Simulation summary

## BaYF5 [P21/m]
r2SCAN shifted to the HSE06 gap results
static refractive index n(0): 1.51
ion-clamped dielectric constant: 2.28
refractive index at 589 nm: 1.52
optical anisotropy Δn in the long-wavelength limit: 0.020
refractive-index anisotropy at 589 nm: 0.021
Abbe number: 94

## HfNiPtZn [I-4m2]
r²SCAN results
E<sub>form</sub>: -0.7 eV/atom

## Zr2PdAs2 [P63/mmc]
r²SCAN results
E<sub>form</sub>: -1.1 eV/atom

## PbO<sub>2</sub> [P2<sub>1</sub>/m]
r2SCAN+rVV10 results
energy above the convex hull: 147 meV/atom
cohesive energy (E<sub>coh</sub>): 3.82 eV/atom
theoretical density: 7.85 g/cm³
formation energy with SOC: -0.799 eV/atom
lab value: PbO2 (P42/mnm): cohesive energy 970.7 kJ/mol (298 K), density 9640 kg/m³ (298 K), formation enthalpy -66.3 kcal/mol (298 K)

## Ti<sub>5</sub>TaSn<sub>2</sub> [P-4m2]
r²SCAN results
Ti–Ta nearest-neighbor distance: 2.62 Å
d<sub>NN</sub>(Ti–Ti): 2.62 Å
Ti–Sn nearest-neighbor distance: 2.91 Å

## NaRuO<sub>3</sub> [R-3]
r²SCAN results
average Bader volume per Na atom: 8.2 Å3
average Bader volume per Ru atom: 10.1 Å3
average Bader volume per O atom: 14.3 Å3

## AmTa<sub>4</sub>O<sub>11</sub> [P6<sub>3</sub>22]
r²SCAN results
resistivity × MFP, worst axis: 551 ×10⁻¹⁶ Ω m²
current spin polarization: 68 %

## C24H16Br4Cu2FeN8 [P-1]
r2SCAN+rVV10 results
bulk modulus B<sub>0</sub>: 20 GPa

## Cu<sub>3</sub>Au<sub>4</sub>Al [I4/mmm]
r²SCAN results
unscreened Drude ħω_p: 8.39 eV
minimum unscreened plasma energy over polarizations: 8.34 eV
−ε′/ε″ (633 nm): 3.1
total solar absorptance of an opaque surface: 20 %
daylight transmittance of a 10 nm film: 51 %
energy width ΔE of the hyperbolic window: 0.00 eV

## La3P2 [P-3m1]
r2SCAN+rVV10 results
R at λ = 450 nm: 33 %
R at λ = 550 nm: 27 %
R at λ = 633 nm: 19 %
R at λ = 650 nm: 19 %

## Tc<sub>2</sub>Al [I4/mmm]
r²SCAN results
average partial charge on technetium by Bader partitioning: -0.89 e
average partial charge on aluminum by Bader partitioning: 1.77 e

## SrMg<sub>6</sub>Ag<sub>6</sub> [Immm]
r²SCAN results
energy width ΔE of the hyperbolic window: 0.00 eV
mean imaginary dielectric constant ε₂ due to interband transitions at wavelengths of 800 to 2500 nm: 46